Computed values

## Ba2Zn2SiSn (P-6m2), strontium atom occupying a barium lattice site (SrBa), on 1 of 8 sublattice sites
GGA-PBEsol results
density of states within about 0.4 eV of the Fermi level: 0.396 states/eV per atom